In2Cu2Hf2Se5S [Pm] by DFT-PBEsol → energy of mixing from InCuHfSe3 and InCuHfS3 in the P21/m structure 3.226 meV/atom